{"compound": "K2CaPbI6", "space_group": "Fm-3m", "method": "r²SCAN+D3(BJ)", "remark": "doubtful: it includes the strain energy of another functional's geometry", "formation energy [eV per atom]": -1.58}
{"compound": "YbPt5", "space_group": "P6/mmm", "method": "revTPSS", "remark": "doubtful: it includes the strain energy of another functional's geometry", "formation energy [eV per atom]": -0.55}
{"compound": "AuCu2Al", "space_group": "P2_1/m", "method": "DFT-PBEsol", "formation energy [eV per atom]": -0.22}
{"compound": "CsIn4I5", "space_group": "R-3m", "method": "WC", "formation energy [eV per atom]": -0.99}
{"compound": "CsTaI6", "space_group": "C2/m", "method": "PET-OMat-S (machine-learned potential)", "formation energy [eV per atom]": -0.89}
{"compound": "Ti2CoPt2CuAl2", "space_group": "P-4m2", "method": "N12", "remark": "not the ground state; doubtful: it includes the strain energy of another functional's geometry", "formation energy [eV per atom]": -0.72}
{"compound": "2H-NbSe2", "method": "r²SCAN+D3(BJ)", "remark": "doubtful: a label or description may not fit the structure that was computed", "formation energy [eV per atom]": -0.98}
{"compound": "Ba2GaO3Br", "space_group": "P4/nmm", "method": "optB88-vdW", "remark": "doubtful: it includes the strain energy of another functional's geometry", "formation energy [eV per atom]": -2.72}
{"compound": "Ag3ZrSe4", "space_group": "Pc", "method": "DFT-HSE06", "remark": "doubtful: it includes the strain energy of another functional's geometry", "formation energy [eV per atom]": -0.47}
{"compound": "Ta2Ni3PdAu2", "space_group": "I2_12_12_1", "method": "r²SCAN+rVV10", "remark": "doubtful: it includes the strain energy of another functional's geometry", "formation energy [eV per atom]": -0.20}
{"compound": "In3P2Sb", "space_group": "P31m", "method": "PET-OMAD-S (machine-learned potential)", "formation energy [eV per atom]": -0.12}
{"compound": "Zn2TeSO8", "space_group": "P-4m2", "method": "DFT-PBEsol", "formation energy [eV per atom]": -1.17}
{"compound": "Ca3PtCu", "space_group": "P21/m", "method": "DFT-PBEsol", "formation energy [eV per atom]": -0.46}
{"compound": "ordered Sn0.25Ge0.125Si0.625", "space_group": "Imm2", "method": "DFT-PBEsol", "formation energy [eV per atom]": 0.13}
{"compound": "PbBiAsO5", "space_group": "P-1", "method": "r²SCAN+rVV10", "remark": "doubtful: it includes the strain energy of another functional's geometry", "formation energy [eV per atom]": -1.51}
{"compound": "Ti3Ru2Ir", "space_group": "I4/mmm", "system": "I4/mmm configuration, 67% heteroatomic pairs", "method": "PET-MAD-S 1.6 (machine-learned potential)", "formation energy [eV per atom]": -0.90}